r2SCAN+D3(BJ) predicts that VSnPtSe6 [Cm] (spins alternating (010) planes) has a theoretical E$_{gap}$ of 0.00 eV. PET-OMat-S (machine-learned potential) predicts that Cs$_2$KCoC$_6$N$_6$ [Fm-3m] has an enthalpy of formation of -0.24 eV/atom. DFT-PBEsol predicts that Pt14VNb [Imm2] has a N(E) within ~0.4 eV of E$_F$ of 1.212 states/eV per atom, a spin polarisation near the Fermi level of 6.29 % and a highest spin magnetic moment among all atomic sites of 0.556 μB. r2SCAN+D3(BJ) predicts that α-CO [P213] (-2.4% uniaxial strain along [001]) (remark: doubtful: two programs disagree under rev-vdW-DF2) has a volume of 19.8 Å3/atom. TM gives Rb2SrCaAsP [Pm] a m$_h$* (harmonic average over directions) of 1.077 m_e. PET-MAD-S 1.6 (machine-learned potential) predicts that Ag$_4$PbGeSe$_2$Te$_4$ [Cm] has a bulk modulus B of 36 GPa. RPA@r2SCAN predicts that Ir2AlGa [Fm-3m] (remark: doubtful: it includes the strain energy of another functional's geometry) has an enthalpy of formation of -0.70 eV/atom. DFT-r2SCAN predicts that a sheet of MoSSe has an a-axis length of 3.250 Å, a mean NN distance of 2.451 Å and a distance between the outermost atomic planes of 3.209 Å. PBEsol+DMFT gives MnPd$_2$Co [I4/mmm] a highest long-lived on-site d-electron moment in the paramagnetic (PM) phase of 3.890 μB and a maximum instantaneous local moment of a d shell of 3.991 μB. DFT-r2SCAN predicts that VTi$_2$Si$_3$C$_6$ [P3m1] (+2% [11-20] uniaxial strain) has a N(E) within ~0.4 eV of E$_F$ of 0.284 states/eV per atom, a strain energy of 4.277 meV per atom and a longitudinal stress in uniaxial tension (+) or compression (−) of 5.971 GPa. DFT (LDA) predicts that trinickel silicide [Pm-3m] ([110]–[001] shear strain: +3.6%) has a N(E) within ~0.2 eV of E$_F$ of 0.520 states/eV per atom, a mean Fermi velocity ⟨v$_F$⟩ of 1.555 10⁵ m/s, a strain energy of 6.311 meV per atom and a shear stress of 5.554 GPa. DFT-r2SCAN gives NbIrSi [F-43m] a m$_e$* of 0.23 m_e.